With r2SCAN, we obtain for the (110) face of Ca2V3O8 (space group #12) a surface energy of 0.72 J/m².
Calculations on the (30-31) face of Co3InSn2 (space group #191) with r2SCAN+rVV10 yield a surface energy of 1.58 J/m².
With r2SCAN+rVV10, we obtain for the (311) surface of In7AlAs8 (space group F-43m) a surface energy of 0.87 J/m².
Calculations on the (110) surface of SrPd2Sn4 (space group Cmcm) with r2SCAN+rVV10 yield a surface energy of 1.00 J/m².
With r2SCAN, we obtain for the (100) face of Lu2Mo4O15 (space group #14) a surface energy of 0.44 J/m².
With r2SCAN, we obtain for the (132) face of Cd2ZnSe3 (space group #44) a surface energy of 0.38 J/m².
With r2SCAN+rVV10, we obtain for the (001) face of SrY2Se4 (space group #62) a surface energy of 0.72 J/m².
Calculations on the (01-12) face of Ti5Sn2C3 (space group #166) with r2SCAN yield a surface energy of 1.68 J/m².
With r2SCAN+rVV10, we obtain for the (0001) face of ZnIn2Se4 (space group #164) a surface energy of 0.13 J/m².
With PBEsol, we obtain for the (10-12) face of NbVInC (space group #164) a surface energy of 2.13 J/m².
With r2SCAN, we obtain for the (21-30) face of Sc6TcBi2 (space group #189) a surface energy of 1.03 J/m².
With r2SCAN, we obtain for the (001) face of Sr2CdAs2 (space group #36) (remark: may be polar) a surface energy of 0.76 J/m².
Calculations on the (120) surface of orthorhombic ZnSnN2 (space group Pna21) with r2SCAN yield a surface energy of 1.58 J/m².
Calculations on the (001) face of LaY2Ge4 (space group #71) with r2SCAN yield a surface energy of 0.86 J/m².
With r2SCAN+rVV10, we obtain for the (10-17) face of Pb2Sn2As3 (space group #166) a surface energy of 0.54 J/m².
With r2SCAN, we obtain for the (0001) face of ilmenite LiNbO3 a surface energy of 0.33 J/m².
With r2SCAN, we obtain for the (201) face of PtAu (space group #123) a surface energy of 1.32 J/m².
With r2SCAN+rVV10, we obtain for the (321) face of La2ReO5 (space group #87) a surface energy of 1.22 J/m².
With r2SCAN, we obtain for the (001) face of Fe3Ga4 (space group #12) a surface energy of 1.51 J/m².
With r2SCAN, we obtain for the (11-20) face of ThSc2Co9 (space group #166) a surface energy of 2.03 J/m².
With r2SCAN+rVV10, we obtain for the (010) surface of Ta13W3 (space group Amm2) a surface energy of 3.07 J/m².
Calculations on the (10-17) face of LiLaTe2 (space group #166) with r2SCAN yield a surface energy of 0.30 J/m².
With r2SCAN, we obtain for the (10-12) face of Sc2Zr3N4 (space group #164) a surface energy of 1.71 J/m².
Calculations on the (221) face of Cd4OS3 (space group #215) with r2SCAN yield a surface energy of 0.60 J/m².
With r2SCAN, we obtain for the (30-32) face of Hf2TaB6 (space group #191) a surface energy of 2.61 J/m².
With r2SCAN, we obtain for the (01-1) face of MgS2O7 (space group #2) a surface energy of 0.26 J/m².
Calculations on the (001) surface of YZr4N6 (space group Cmcm) with r2SCAN yield a surface energy of 1.78 J/m².
With r2SCAN+rVV10, we obtain for the (11-22) face of ErHSe (space group #187) a surface energy of 1.27 J/m².
With r2SCAN, we obtain for the (031) face of LiRhSnO4 (space group #74) (remark: may be polar) a surface energy of 1.32 J/m².
With r2SCAN, we obtain for the (201) face of ScFe3Si2 (space group #59) a surface energy of 2.21 J/m².
With r2SCAN+rVV10, we obtain for the (21-31) face of Sc3AlO6 (space group #148) a surface energy of 1.71 J/m².
Calculations on the (20-1) surface of K2WO4 (space group C2/m) with r2SCAN+U yield a surface energy of 0.25 J/m².